1. Ga4Al2In2Te3SeS4 (space group Cm): r²SCAN+D3(BJ) (remark: doubtful: it includes the strain energy of another functional's geometry) energy of mixing from Ga2AlInSe2S2 and Ga2AlInTe2S2 in the P3m1 structure 3.073 meV/atom